We ran DFT-r2SCAN on Li substituting for Pd in SrPdAg4 [P-6m2] (1 in 6) and found that its lattice parameter a is 5.639 Å, its c lattice constant is 4.560 Å, its ⟨dNN⟩ (dopant site, 6-fold coordination) is 2.801 Å and its atomic volume change ΔΩ/Ω0 is 0.488 %. When P substituting for S in AgAuS [P21/m] (1 in 12) is calculated with r2SCAN+D4, the energy of substitution is 1.03 eV. We ran HISS on the (100) surface of NaLiZnO2 [C2/m] (10.5 Å film) and found that its electron affinity (EA) is 1.39 eV. We ran DFT-PBEsol on the La-Cu-Ga compound LaCuGa [P31m] and found that its D(E) averaged from about 0.4 eV below to about 0.4 eV above EF is 0.570 states/eV per atom.